Computed values

[WC] TaAs (P6_3/mmc): DOS near EF (about ±0.2 eV) = 0.300 states/eV per atom, avg. Fermi velocity vF = 3.545 10⁵ m/s, energy relative to the I41md phase = 78.64 meV atom⁻¹
[RPBE] Nb4WC2N3 (P-6m2): DOS near EF (about ±0.2 eV) = 0.359 states/eV per atom
[GGA-PBE] LiZnSb (P4/nmm), +1.5% biaxial strain in the (100) plane, other dimensions held (remark: doubtful): DOS near EF (about ±0.2 eV) = 0.079 states/eV per atom, average of the two in-plane principal stresses (tension taken as positive) = 1.116 GPa
[RPBE] MgHg2N2 (I4/mcm): DOS near EF (about ±0.2 eV) = 0.758 states/eV per atom
[r²SCAN] NbS2, atomically thin sheet: DOS near EF (about ±0.2 eV) = 0.607 states/eV per atom
[LDA] purple plague (AuAl2), +1% uniaxial strain along [111]: DOS near EF (about ±0.2 eV) = 0.301 states/eV per atom, avg. Fermi velocity vF = 10.88 10⁵ m/s, strain energy per atom = 0.778 meV atom⁻¹, longitudinal stress in uniaxial tension (+) or compression (−) = 1.427 GPa
[GGA-PBE] Cu3Sn (Fm-3m), on the lattice of Ni3Sn: DOS near EF (about ±0.2 eV) = 0.197 states/eV per atom, avg. Fermi velocity vF = 12.98 10⁵ m/s
[GGA-PBE] Pd2Cu3 (P4/mmm) (remark: doubtful): DOS near EF (about ±0.2 eV) = 0.396 states/eV per atom
[PW91] TaNbCN (P3m1), at 5 GPa: DOS near EF (about ±0.2 eV) = 0.403 states/eV per atom, avg. Fermi velocity vF = 4.507 10⁵ m/s
[GGA-PBE] NiCu5 (P4/mmm): DOS near EF (about ±0.2 eV) = 0.477 states/eV per atom
[RPBE] Ni, -0.8% uniaxial strain along [001]: DOS near EF (about ±0.2 eV) = 1.663 states/eV per atom, avg. Fermi velocity vF = 2.808 10⁵ m/s, spin polarisation near the Fermi level = -80.25 %, largest atomic spin magnetic moment = 0.646 Bohr magnetons; vs expt.: unstrained Ni (fcc, Fm-3m): ordered moment = 0.6 μB (for Ni, 0 K, neutron diffraction)
[rev-vdW-DF2] ordered CdS0.5Se0.25Te0.25 (Pmm2): DOS near EF (about ±0.2 eV) = 0.164 states/eV per atom
[WC] Pt2Pd2GeSi3 (Pm), -2.25% uniaxial strain along [010]: DOS near EF (about ±0.2 eV) = 0.287 states/eV per atom
[vdW-DF2] Mg3Ag4In (R-3m): DOS near EF (about ±0.2 eV) = 0.281 states/eV per atom
[PBEsol+SOC] YSc (P-6m2), +2.4% biaxial strain in the (0001) plane: DOS near EF (about ±0.2 eV) = 1.918 states/eV per atom, avg. Fermi velocity vF = 2.503 10⁵ m/s
[LDA] CuIn2SnO6 (P-6m2): DOS near EF (about ±0.2 eV) = 0.249 states/eV per atom, spin polarisation near the Fermi level = 56.27 %, largest atomic spin magnetic moment = 0.560 Bohr magnetons